r2SCAN gives Mg on Si's site next to interstitial Li in alpha-quartz SiO2 (space group P3221) (net spin 2 μB at charge +1 and 1 μB at charge 0) (remark: the spin is unsure; such values missed their lab check) a lattice relaxation energy in charge state +1, starting from the relaxed structure of charge state 0 of 0.56 eV, a mean number of phonons emitted (Huang–Rhys factor) on relaxing in charge state +1 from the charge 0 geometry of 9.2, a 1D effective phonon energy ħΩ, charge +1, +1/0 CCD of 35 meV, a lattice relaxation energy in charge state 0, starting from the relaxed structure of charge state +1 of 0.69 eV, a mean number of phonons emitted (Huang–Rhys factor) on relaxing in charge state 0 from the charge +1 geometry of 11 and a 1D effective phonon energy ħΩ, charge 0, +1/0 CCD of 41 meV.
r2SCAN ΔSCF on r2SCAN+rVV10 geometries predicts that a C atom (bonded to 3 H and C; C-C 1.52 Å) of intact adsorbed Ru(EtCp)2 on HfO2 (amorphous, 6.7 surface F per nm²) (adsorption density 0.84 nm⁻²) (remark: not checked against measurements; one small patch, and a learned potential made the glass; the surface is metastable, as it has a lower form) has a core-level C 1s binding-energy shift (relative to C bonded to 3 H and C in gaseous Ru(EtCp)2) of -0.27 eV, an initial-state part of the C 1s shift (relative to C bonded to 3 H and C in gaseous Ru(EtCp)2) of 0.59 eV and a final-state (screening) part of the C 1s shift (relative to C bonded to 3 H and C in gaseous Ru(EtCp)2) of -0.86 eV.